Cs4CoO2I in Immm / DFT-r2SCAN / net magnetic moment 0.0 μB per atom
KInBr2 in P2_1/m / r²SCAN+rVV10 / formation energy -1.3 eV per atom
Ni3O4 in Cmmm / DFT-HSE06 / net magnetic moment 0.0 μB per atom
Ac2TiSeS4 in P2_1 / DFT-HSE06 / calculated band gap 0.9 eV